First-principles data

crystal & system & method & remark & result \\
\hline
CH₂CH₂OH* → CH₂CHOH* + H* on Pt(111) & - & rev-vdW-DF2 & this method missed its lab check & activation energy (E_a) relative to the adsorbed reactant state 0.46 eV \\
o-Hf₀.₅Zr₀.₅O₂ layer with TiN(111) contacts on both sides and a surplus of 5.6 O atoms per nm² & Hf atom (bonded to 6 O at 2.07 to 2.48 Å and 1 C at 2.12 Å; bonded to the added C; 2.8 Å into the orthorhombic Hf0.5Zr0.5O2 from the electrode's outer plane that the polarization points towards) at C on O's site (1.4 Å outside the electrode's outer plane that the polarization points towards) in a stack & LAK ΔSCF on r2SCAN geometries & atoms' shifts narrowly missed their lab check; one small model of the interface; the oxide has a head-to-head domain wall; a final state screened by an electron from the metal, up to 1 eV under the poorly screened one; the oxide's binding energies are probably too high & Hf 4f chemical shift with respect to HfF₄ vapour (solid's binding energy from the Fermi level, vapour's from the vacuum level) -8.75 eV \\